formula	space group	case	functional	workfunction [eV]
HfGe2	No. 180	(10-11) surface	r2SCAN	4.4
Sc3ZrN4	Cmmm	(201) surface	r2SCAN	2.3